Calculated properties

At the GGA-PBE level, rhombohedral SnGe [R-3m] shows a density of states within about 0.2 eV of the Fermi level of 0.193 states/eV per atom.